Relaxed structures from a DFT study of these cases:
- C on O's site with added H near the interface of amorphous HfO2 on amorphous InGaZnO4
- C on O's site near the interface of amorphous HfO2 on amorphous InGaZnO4

They can include metastable forms and reference structures, such as a clean host or a free molecule. Learned potentials proposed many of the starting structures, and made any amorphous part.

A periodic cell (CGa20HHf40In20O159Zn20, charge -1), relaxed in r2SCAN:
261
Lattice="11 0 0 0 11 0 0 0 26.3517" pbc="T T T"
O 6.048 8.423 0.128
In 1.64 9.447 0.235
O 4.287 5.786 0.407
O 5.233 0.136 0.505
O 3.375 8.351 0.632
Ga 0.796 4.269 0.742
In 9.78 1.789 0.881
C 10.495 5.653 0.926
O 0.08 8.203 1.026
Zn 5.195 2.071 1.055
O 7.707 9.795 1.494
O 7.08 5.426 1.6
Zn 6.938 7.485 1.633
In 4.808 9.577 1.79
Zn 7.246 0.624 2.005
In 1.935 1.068 2.029
O 0.576 2.715 1.973
Ga 8.914 5.452 1.965
In 9.681 9.454 1.964
O 0.726 10.381 1.964
O 1.951 5.194 2.138
In 3.553 6.621 2.188
Ga 0.55 6.697 2.237
O 3.684 2.159 2.335
O 6.662 2.469 2.338
O 8.715 7.387 2.485
O 9.192 0.96 2.734
O 5.284 7.757 2.786
Zn 6.225 4.237 2.947
O 3.223 10.412 2.91
Zn 3.047 3.812 3.013
O 1.858 7.795 2.995
O 9.146 3.998 3.115
O 5.886 10.87 3.381
O 4.589 4.941 3.588
Ga 1.607 9.577 3.58
Zn 4.263 0.885 3.802
In 0.117 3.894 3.808
Zn 8.139 2.484 3.851
O 10.226 9.325 4.019
O 10.837 6.16 4.108
O 1.247 0.619 4.162
In 10.2 0.414 4.633
O 7.539 6.023 4.638
In 9.017 7.6 4.601
O 1.99 3.921 4.689
H 0.561 6.436 4.691
In 5.684 7.142 4.754
Ga 6.836 10.387 4.854
O 3.561 6.809 5.011
O 7.181 8.644 5.042
O 6.753 3.233 5.095
O 10.303 2.593 5.235
O 8.169 0.666 5.273
O 1.983 9.373 5.447
O 3.735 1.697 5.458
In 3.614 4.795 5.644
Ga 7.194 4.793 5.937
In 1.993 0.638 6.132
Zn 5.421 2.156 6.101
Ga 2.949 8.011 6.211
O 5.955 0.085 6.343
O 5.556 5.551 6.411
O 10.949 10.767 6.55
O 9.845 7.561 6.553
O 4.709 8.456 6.76
Zn 0.332 8.829 6.794
Ga 10.647 3.071 6.962
Ga 7.738 0.989 7.101
O 8.293 4.906 7.425
O 0.033 4.796 7.463
O 1.755 7.439 7.469
Ga 4.858 10.141 7.479
Ga 9.705 6.117 7.63
O 0.994 1.939 7.666
O 6.454 2.236 7.743
O 3.2 4.472 7.663
O 3.111 10.692 7.711
O 9.187 2.191 7.779
Zn 5.55 6.966 7.75
O 8.445 10.63 8.131
Zn 1.688 5.622 8.174
In 10.394 0.433 8.481
O 7.199 7.263 8.698
In 7.795 3.47 8.938
O 0.569 9.57 8.877
O 5.723 10.4 9.06
Zn 2.048 2.307 9.183
Ga 4.191 4.536 9.295
O 4.5 6.441 9.285
In 7.548 9.188 9.264
Ga 2.357 9.995 9.277
Zn 5.512 1.384 9.446
O 10.244 6.696 9.361
O 3.953 2.671 9.579
O 6.091 4.478 10.029
O 3.63 8.9 10.006
Ga 10.879 8.358 10.098
O 2.392 5.404 10.158
O 2.173 0.473 10.304
O 7.178 1.964 10.293
O 10.091 0.977 10.448
O 9.024 3.981 10.586
In 6.326 6.588 10.568
Ga 3.147 7.146 10.566
O 9.251 9.061 10.623
Ga 9.631 5.701 10.802
O 1.352 2.759 10.966
O 1.385 7.914 11.078
O 6.474 8.758 11.092
Ga 4.916 9.841 11.092
O 5.087 0.664 11.326
In 8.299 0.63 11.358
Zn 0.666 0.636 11.569
In 3.414 1.831 11.583
O 8.178 6.439 11.634
Zn 6.747 3.324 11.71
Ga 1.714 4.407 11.673
O 0.002 5.214 11.915
O 4.545 6.75 11.899
O 3.515 3.907 12.15
In 9.86 3.213 12.424
O 0.273 9.954 12.538
In 8.571 8.451 12.569
O 4.215 9.41 12.768
O 7.934 2.16 12.881
Ga 4.469 5.224 12.894
Ga 1.06 8.337 12.959
O 8.014 10.493 13.018
O 6.19 4.522 13.138
O 10.793 1.568 13.204
O 2.652 1.008 13.322
O 2.016 6.694 13.43
O 10.39 7.493 13.353
Zn 5.508 8.244 13.463
O 1.205 3.929 13.591
Zn 7.761 5.783 13.696
O 7.205 7.617 13.848
O 9.398 4.595 13.962
Zn 10.31 10.722 13.951
Hf 0.225 5.728 14.115
Zn 3.299 10.321 14.152
Hf 1.455 2.131 14.46
Hf 7.423 0.962 14.605
O 4.264 5.521 14.719
O 1.855 8.866 14.713
O 5.658 2.255 15.059
Hf 2.992 7.144 15.251
O 4.709 8.23 15.303
Hf 5.672 4.232 15.396
O 8.983 10.874 15.353
O 0.692 0.324 15.485
O 7.351 5.191 15.636
O 8.441 2.353 15.684
O 6.099 10.833 15.712
O 2.905 2.63 15.834
O 1.651 5.664 15.807
O 0.107 2.801 15.909
O 10.196 6.019 15.889
O 3.357 10.746 16.046
Hf 9.196 4.264 16.164
Hf 10.013 1.161 16.534
Hf 4.54 1.266 16.529
Hf 1.316 9.75 16.699
Hf 5.859 9.037 16.753
O 7.52 8.014 16.889
O 2.407 7.868 17.11
O 10.811 8.268 17.08
O 5.398 4.29 17.327
Hf 0.6 6.424 17.42
Hf 1.782 3.365 17.466
O 10.892 4.342 17.63
O 10.508 10.611 17.765
O 8.304 4.606 17.912
O 5.099 7.42 17.886
O 5.888 1.498 18.027
Hf 6.75 6.109 18.127
Hf 9.042 8.748 18.088
O 9.321 1.957 18.251
O 3.489 2.283 18.252
O 2.254 10.285 18.332
O 2.118 5.155 18.528
O 5.109 9.949 18.476
O 7.951 10.388 18.483
O 1.034 2.002 18.64
Hf 3.556 8.521 18.988
Hf 5.245 3.235 19.165
O 8.124 7.194 19.179
Hf 9.829 3.732 19.256
O 10.586 6.171 19.267
Hf 9.703 0.386 19.605
O 1.673 7.785 19.645
Hf 6.328 0.265 19.707
Hf 2.575 0.859 19.679
O 5.83 5.318 19.675
O 9.986 9.021 19.894
O 6.867 2.562 20.188
Hf 1.374 5.776 20.341
O 4.589 1.293 20.358
O 8.613 4.759 20.434
O 0.554 0.166 20.569
O 4.267 7.607 20.616
O 3.043 9.951 20.576
O 9.746 2.166 20.684
O 0.394 4.06 20.698
O 4.158 3.841 20.776
O 8.117 0.151 20.861
Hf 9.253 6.63 20.874
Hf 0.791 9.13 20.983
O 2.279 2.006 21.381
O 5.996 9.909 21.388
Hf 4.644 5.744 21.567
O 0.146 7.027 21.689
Hf 7.584 3.609 21.771
O 7.94 7.784 21.847
Hf 0.378 2.256 21.872
O 2.54 5.943 21.942
Hf 4.186 9.248 22.24
Hf 4.146 2.357 22.318
O 6.465 5.219 22.264
Hf 7.885 9.742 22.323
O 2.09 8.713 22.534
O 10.092 9.506 22.469
O 4.086 0.252 22.831
O 8.881 5.474 22.769
O 6.215 2.455 22.893
O 8.878 2.784 23.136
O 5.026 7.39 23.053
O 4.124 4.288 23.213
O 0.587 0.8 23.407
Hf 1.525 6.991 23.406
O 0.499 3.404 23.506
Hf 7.209 6.708 23.546
O 8.536 0.092 23.899
O 7.141 8.781 24.033
O 3.244 2.109 24.269
Hf 9.717 4.379 24.306
Hf 10.413 10.317 24.278
O 0.052 6.018 24.414
Hf 7.466 1.913 24.46
O 3.977 9.311 24.486
O 6.156 0.332 24.586
O 2.913 6.363 24.674
O 0.666 8.614 24.803
Hf 4.169 0.272 24.878
O 5.85 5.901 24.883
Hf 1.222 1.99 24.975
O 8.489 6.418 25.135
Hf 3.878 4.383 25.184
O 8.065 3.69 25.321
Hf 4.54 7.452 25.314
Hf 10.174 7.257 25.746
O 9.243 9.214 25.706
Hf 7.303 9.983 25.745
O 10.623 3.097 25.829
O 5.383 3.162 25.847
O 10.941 0.54 25.899
O 2.169 3.637 26.021
O 2.469 0.441 26.176
Zn 6.689 4.727 26.199
O 7.992 1.042 26.346

A periodic cell (CGa20HHf40In20O159Zn20, charge -1), relaxed in r2SCAN:
261
Lattice="11 0 0 0 11 0 0 0 26.3517" pbc="T T T"
O 8.026 0.924 0.021
O 6.088 8.277 0.054
In 1.611 9.489 0.167
O 4.199 5.785 0.423
O 5.329 0.019 0.497
C 10.412 5.441 0.614
O 3.349 8.378 0.623
Ga 0.863 4.176 0.767
O 0.117 8.105 1.003
Zn 5.18 1.989 1.075
In 9.287 2.328 1.093
O 7.64 9.699 1.515
O 7.113 5.404 1.638
Zn 6.922 7.496 1.716
In 4.738 9.56 1.83
In 9.697 9.535 1.866
Ga 8.999 5.464 1.989
O 0.765 10.301 1.981
Zn 7.233 0.505 2.074
In 1.88 1.043 2.095
O 0.652 2.755 2.059
O 1.907 5.167 2.109
Ga 0.534 6.607 2.157
O 6.718 2.393 2.297
In 3.546 6.561 2.263
O 8.745 7.41 2.334
O 3.695 2.088 2.367
O 9.207 0.805 2.682
O 9.123 3.677 2.773
O 5.268 7.746 2.793
Zn 6.239 4.178 2.916
Zn 3 3.735 3.021
O 1.846 7.681 2.991
O 3.182 10.357 2.989
O 5.856 10.82 3.432
O 4.568 4.868 3.541
O 10.481 5.94 3.617
Ga 1.546 9.433 3.553
Zn 4.229 0.829 3.847
In 0.108 3.914 3.812
Zn 8.143 2.413 3.967
O 10.327 9.265 3.951
O 1.209 0.72 4.183
In 9.139 7.499 4.471
In 10.198 0.36 4.582
O 7.58 5.96 4.57
O 1.993 3.907 4.713
In 5.753 7.151 4.756
Ga 6.856 10.333 4.872
O 3.624 6.816 4.963
O 7.286 8.601 4.982
O 6.737 3.228 5.096
O 10.158 2.681 5.207
O 8.174 0.654 5.264
O 1.955 9.35 5.423
O 3.739 1.66 5.497
In 3.624 4.806 5.611
Ga 7.21 4.793 5.925
In 1.976 0.613 6.116
Zn 5.413 2.146 6.12
Ga 2.955 7.994 6.162
O 5.991 0.052 6.364
O 5.585 5.577 6.385
O 9.886 7.499 6.468
O 10.923 10.748 6.519
O 4.72 8.459 6.729
Zn 0.335 8.796 6.732
Ga 10.625 3.063 6.937
Ga 7.733 0.97 7.103
O 8.3 4.901 7.42
O 0.042 4.765 7.491
O 1.796 7.44 7.462
Ga 4.849 10.133 7.481
O 0.974 1.929 7.639
O 3.238 4.492 7.642
Ga 9.732 6.101 7.596
O 6.457 2.229 7.749
Zn 5.54 6.973 7.746
O 3.099 10.676 7.695
O 9.18 2.175 7.775
Zn 1.708 5.619 8.134
O 8.445 10.613 8.124
In 10.393 0.415 8.46
O 7.187 7.281 8.696
O 0.559 9.557 8.847
In 7.811 3.46 8.938
O 5.708 10.402 9.068
Zn 2.039 2.301 9.157
Ga 4.199 4.538 9.289
O 4.516 6.437 9.293
O 10.235 6.7 9.338
In 7.547 9.198 9.28
Ga 2.341 9.985 9.259
Zn 5.523 1.399 9.45
O 3.948 2.676 9.557
O 6.105 4.473 10.039
O 3.627 8.895 9.973
Ga 10.873 8.354 10.075
O 2.387 5.422 10.152
O 2.169 0.471 10.284
O 7.196 1.959 10.306
O 10.104 0.971 10.429
O 9.009 3.983 10.613
In 6.343 6.593 10.563
Ga 3.145 7.154 10.554
O 9.259 9.069 10.63
Ga 9.63 5.705 10.783
O 1.374 2.771 10.954
Ga 4.905 9.868 11.048
O 1.378 7.94 11.072
O 6.471 8.783 11.105
O 5.085 0.687 11.316
In 8.334 0.649 11.384
Zn 0.668 0.657 11.561
In 3.411 1.846 11.563
O 8.193 6.458 11.625
Zn 6.784 3.353 11.71
Ga 1.717 4.424 11.664
O 10.991 5.226 11.919
O 4.556 6.76 11.9
O 3.533 3.925 12.131
In 9.865 3.26 12.471
In 8.592 8.47 12.581
O 0.281 9.998 12.566
O 4.181 9.43 12.711
O 7.956 2.192 12.907
Ga 4.494 5.226 12.888
Ga 1.065 8.378 12.954
O 8.116 10.53 13.073
O 10.823 1.61 13.209
O 6.225 4.548 13.165
O 2.692 1.051 13.335
O 2.008 6.734 13.422
O 10.402 7.523 13.376
Zn 5.491 8.234 13.35
O 1.227 3.973 13.58
Zn 7.784 5.819 13.729
O 7.187 7.627 13.805
O 9.393 4.636 14.017
Zn 10.319 10.778 13.977
Hf 0.227 5.758 14.13
Zn 3.347 10.357 14.138
Hf 1.493 2.179 14.461
Hf 7.489 1.03 14.655
O 4.265 5.536 14.71
O 1.885 8.919 14.704
O 5.71 2.318 15.084
Hf 3.005 7.174 15.214
O 4.708 8.265 15.199
Hf 5.695 4.283 15.399
O 9.048 10.962 15.434
O 0.745 0.395 15.518
O 8.491 2.428 15.747
O 7.348 5.287 15.744
O 6.132 10.924 15.705
O 2.938 2.675 15.85
O 1.653 5.7 15.791
O 0.157 2.879 15.901
O 10.209 6.06 15.93
O 3.453 10.774 16.047
Hf 9.213 4.328 16.258
Hf 4.575 1.342 16.557
Hf 10.091 1.257 16.611
Hf 5.813 9.115 16.646
O 7.579 8.357 16.653
Hf 1.369 9.799 16.673
O 10.873 8.341 17.012
O 2.458 7.897 17.082
O 5.407 4.275 17.329
Hf 0.648 6.485 17.41
Hf 1.794 3.384 17.482
O 10.875 4.319 17.692
O 5.137 7.449 17.79
O 10.512 10.655 17.805
Hf 9.057 8.928 17.894
O 8.299 4.651 18.03
O 5.93 1.516 18.072
Hf 6.666 6.092 18.075
O 9.354 2.04 18.325
O 3.517 2.298 18.283
O 2.309 10.292 18.318
O 1.073 1.916 18.537
O 2.133 5.2 18.503
O 5.144 9.936 18.476
O 8.003 10.518 18.517
O 8.085 7.323 18.933
Hf 3.56 8.534 18.962
Hf 5.327 3.253 19.22
O 10.6 6.171 19.184
Hf 9.765 3.856 19.37
O 5.77 5.382 19.622
O 1.661 7.813 19.579
Hf 6.313 0.185 19.703
Hf 9.661 0.486 19.655
Hf 2.579 0.881 19.668
O 9.958 8.927 19.83
O 6.983 2.836 20.254
Hf 1.356 5.796 20.322
O 4.681 1.32 20.389
O 0.537 0.17 20.531
Hf 9.276 6.996 20.575
O 4.235 7.6 20.587
O 3.039 9.96 20.57
O 0.475 4.045 20.656
O 8.804 5.005 20.747
O 9.739 2.248 20.782
O 4.149 3.835 20.768
O 8.08 0.179 20.906
Hf 0.812 9.151 20.952
O 2.302 1.975 21.397
O 5.996 9.824 21.358
Hf 4.577 5.734 21.531
O 0.124 7.054 21.601
Hf 0.411 2.308 21.941
O 2.496 5.939 21.93
O 7.963 7.71 21.896
Hf 7.684 3.713 21.97
O 6.404 5.28 22.152
Hf 4.162 9.229 22.246
Hf 4.198 2.347 22.324
Hf 7.864 9.711 22.343
O 10.088 9.48 22.392
O 2.063 8.693 22.51
O 4.137 0.215 22.82
O 6.277 2.528 22.987
O 4.975 7.36 23.061
O 4.098 4.263 23.204
O 8.959 2.699 23.321
O 0.535 0.804 23.387
O 8.46 5.16 23.449
Hf 1.431 6.972 23.391
Hf 7.05 6.672 23.527
O 0.569 3.412 23.594
O 8.535 0.035 23.911
O 7.094 8.8 24.011
O 3.287 2.049 24.244
Hf 10.402 10.263 24.242
O 10.823 6.062 24.253
Hf 7.524 1.869 24.541
O 3.931 9.288 24.49
O 6.178 0.331 24.575
Hf 9.881 4.206 24.572
O 2.821 6.326 24.66
O 0.616 8.497 24.753
Hf 4.215 0.241 24.883
O 5.755 5.795 24.896
Hf 1.303 1.792 25.052
Hf 3.878 4.34 25.18
O 8.151 6.769 25.43
Hf 4.438 7.409 25.361
O 8.2 3.497 25.735
O 0.287 0.128 25.823
Hf 10.15 7.25 25.756
O 9.248 9.223 25.764
Hf 7.277 9.978 25.774
O 10.668 2.695 25.9
O 5.375 3.13 25.893
H 7.487 7.344 25.873
O 2.19 3.546 26.017
Zn 6.702 4.681 26.232
O 2.653 0.516 26.283

A periodic cell (CGa20HHf40In20O159Zn20, charge -1), relaxed in r2SCAN:
261
Lattice="11 0 0 0 11 0 0 0 26.3517" pbc="T T T"
O 7.933 1.075 0.064
O 6.05 8.367 0.084
In 1.63 9.403 0.24
O 4.336 5.771 0.428
O 5.176 0.077 0.478
H 2.875 3.118 0.629
O 3.375 8.326 0.626
Ga 0.815 4.293 0.794
C 10.495 5.655 0.847
Zn 5.306 2.003 0.992
In 9.615 2.116 0.98
O 0.035 8.212 1.038
O 7.63 9.771 1.475
Zn 6.97 7.546 1.645
O 7.181 5.458 1.681
In 4.783 9.558 1.816
In 9.664 9.549 1.942
O 0.636 2.743 1.995
O 0.765 10.342 1.956
Zn 7.288 0.585 2.078
In 1.879 1.04 2.088
O 3.636 2.199 2.138
Ga 9.043 5.494 2.13
O 1.959 5.156 2.172
In 3.555 6.577 2.218
Ga 0.511 6.689 2.252
O 8.722 7.494 2.444
O 6.547 2.375 2.466
O 9.261 0.755 2.656
O 9.162 3.609 2.688
O 5.289 7.737 2.772
Zn 6.238 4.234 2.872
O 3.203 10.421 2.931
O 1.857 7.75 2.982
Zn 3.045 3.755 3.092
O 5.88 10.806 3.393
O 4.6 4.892 3.581
Ga 1.546 9.507 3.576
Zn 4.307 0.921 3.707
O 10.455 5.945 3.749
In 0.118 3.919 3.799
Zn 8.142 2.482 3.937
O 10.373 9.293 4.003
O 1.219 0.707 4.168
In 10.2 0.392 4.616
O 7.59 5.96 4.582
In 9.126 7.54 4.553
O 1.992 3.884 4.741
In 5.753 7.131 4.726
Ga 6.845 10.342 4.865
O 3.617 6.83 4.963
O 7.26 8.61 5.026
O 8.17 0.662 5.243
O 10.18 2.676 5.195
O 6.799 3.224 5.158
O 3.772 1.698 5.375
O 2.006 9.398 5.429
In 3.619 4.832 5.634
Ga 7.216 4.81 5.949
In 2.022 0.654 6.096
Zn 5.423 2.155 6.095
Ga 2.967 8.016 6.162
O 5.981 0.075 6.346
O 5.584 5.592 6.39
O 9.873 7.554 6.535
O 10.959 10.773 6.529
O 4.717 8.476 6.744
Zn 0.355 8.824 6.756
Ga 10.632 3.084 6.93
Ga 7.73 0.992 7.088
O 8.302 4.924 7.444
O 0.042 4.789 7.48
O 1.797 7.457 7.452
Ga 4.862 10.149 7.481
O 0.992 1.957 7.621
Ga 9.731 6.122 7.621
O 3.227 4.495 7.65
Zn 5.545 6.993 7.744
O 3.124 10.735 7.701
O 6.441 2.229 7.751
O 9.181 2.193 7.76
Zn 1.703 5.637 8.142
O 8.447 10.63 8.108
In 10.396 0.433 8.454
O 7.191 7.284 8.7
In 7.795 3.469 8.935
O 0.573 9.571 8.858
O 5.722 10.409 9.065
Zn 2.024 2.323 9.163
Ga 4.191 4.55 9.295
O 4.503 6.457 9.283
In 7.551 9.204 9.266
Ga 2.356 10.015 9.254
Zn 5.502 1.4 9.45
O 10.243 6.707 9.359
O 3.934 2.687 9.573
O 6.087 4.486 10.03
O 3.622 8.919 9.997
O 2.392 5.419 10.149
Ga 10.882 8.368 10.087
O 2.154 0.491 10.283
O 7.176 1.97 10.297
O 10.092 0.976 10.424
O 9.009 3.99 10.598
In 6.323 6.601 10.563
Ga 3.144 7.161 10.555
O 9.255 9.07 10.62
Ga 9.623 5.711 10.796
O 1.339 2.779 10.953
O 1.381 7.922 11.079
O 6.474 8.776 11.098
Ga 4.911 9.857 11.084
O 5.066 0.681 11.32
In 8.312 0.647 11.359
Zn 0.655 0.635 11.56
In 3.391 1.847 11.571
O 8.172 6.45 11.634
Zn 6.756 3.342 11.709
Ga 1.703 4.426 11.662
O 10.993 5.23 11.916
O 4.541 6.762 11.898
O 3.496 3.921 12.157
In 9.862 3.233 12.435
O 0.27 9.964 12.545
In 8.564 8.459 12.562
O 4.207 9.422 12.76
O 7.932 2.172 12.888
Ga 4.464 5.235 12.891
Ga 1.051 8.343 12.958
O 8.037 10.508 13.021
O 6.187 4.536 13.143
O 10.78 1.57 13.196
O 2.636 1.019 13.315
O 2.006 6.699 13.434
O 10.382 7.503 13.362
Zn 5.498 8.251 13.451
O 1.177 3.93 13.59
Zn 7.754 5.801 13.708
O 7.198 7.633 13.85
Zn 10.286 10.729 13.947
O 9.384 4.608 13.974
Hf 0.216 5.738 14.121
Zn 3.287 10.332 14.143
Hf 1.439 2.134 14.461
Hf 7.419 0.974 14.609
O 4.257 5.526 14.719
O 1.846 8.87 14.717
O 5.652 2.261 15.054
Hf 2.985 7.148 15.252
O 4.702 8.234 15.296
Hf 5.669 4.239 15.392
O 8.972 10.884 15.367
O 0.676 0.33 15.491
O 8.428 2.362 15.703
O 7.342 5.209 15.66
O 6.093 10.837 15.709
O 2.889 2.634 15.834
O 1.643 5.669 15.812
O 0.091 2.804 15.915
O 10.191 6.025 15.901
O 3.348 10.754 16.038
Hf 9.193 4.27 16.175
Hf 10.002 1.164 16.55
Hf 4.533 1.27 16.522
Hf 5.851 9.038 16.746
Hf 1.307 9.753 16.696
O 7.516 8.019 16.903
O 2.401 7.871 17.113
O 10.805 8.271 17.093
O 5.386 4.279 17.32
Hf 0.597 6.427 17.429
Hf 1.777 3.367 17.47
O 10.888 4.345 17.639
O 10.502 10.616 17.78
O 8.304 4.608 17.93
O 5.093 7.417 17.878
O 5.881 1.491 18.023
Hf 6.756 6.116 18.116
Hf 9.04 8.751 18.106
O 3.484 2.277 18.248
O 9.324 1.963 18.279
O 2.253 10.284 18.326
O 2.115 5.159 18.533
O 5.103 9.943 18.471
O 7.952 10.393 18.498
O 1.031 2.006 18.651
Hf 3.547 8.52 18.982
Hf 5.246 3.228 19.154
O 8.124 7.189 19.188
Hf 9.829 3.743 19.273
O 10.581 6.163 19.283
Hf 9.694 0.393 19.625
Hf 6.325 0.258 19.709
Hf 2.574 0.852 19.669
O 5.822 5.317 19.659
O 1.665 7.788 19.652
O 9.983 9.024 19.911
O 6.862 2.548 20.184
Hf 1.375 5.782 20.349
O 4.583 1.282 20.356
O 8.62 4.758 20.468
O 0.547 0.173 20.582
O 4.268 7.607 20.614
O 3.034 9.943 20.576
O 9.722 2.182 20.733
O 0.407 4.054 20.702
O 4.154 3.828 20.762
O 8.107 0.165 20.872
Hf 9.255 6.631 20.895
Hf 0.784 9.131 21.006
O 2.286 1.997 21.373
O 5.992 9.905 21.382
Hf 4.657 5.729 21.533
O 0.151 7.033 21.7
Hf 7.587 3.572 21.779
Hf 0.396 2.251 21.865
O 2.55 5.939 21.945
O 7.938 7.794 21.85
O 6.482 5.21 22.236
Hf 4.193 9.226 22.226
Hf 4.149 2.33 22.304
Hf 7.89 9.768 22.348
O 2.095 8.698 22.54
O 10.063 9.532 22.493
O 4.071 0.229 22.817
O 8.888 5.501 22.818
O 6.194 2.451 22.887
O 5.056 7.357 23.053
O 8.794 2.827 23.245
O 4.166 4.291 23.181
O 0.575 0.781 23.408
Hf 1.54 6.981 23.425
O 0.495 3.386 23.509
Hf 7.194 6.725 23.509
O 8.485 0.104 23.949
O 7.128 8.783 24.026
O 3.241 2.107 24.26
Hf 9.77 4.368 24.339
Hf 10.352 10.335 24.338
O 0.031 6.044 24.396
O 3.969 9.275 24.469
O 6.124 0.34 24.593
Hf 7.359 1.987 24.579
O 2.935 6.307 24.678
O 0.643 8.613 24.813
Hf 4.138 0.247 24.859
O 5.827 5.789 24.863
Hf 1.198 1.887 24.976
Hf 4.154 4.4 25.132
O 8.4 6.419 25.187
Hf 4.528 7.451 25.338
O 8.244 3.644 25.552
O 5.56 3.025 25.714
O 9.205 9.214 25.729
Hf 10.144 7.261 25.763
Hf 7.266 9.995 25.751
O 10.853 0.59 25.904
O 10.803 3.14 25.859
O 2.416 0.405 26.113
O 2.404 3.556 26.237
Zn 7.045 5.013 26.183
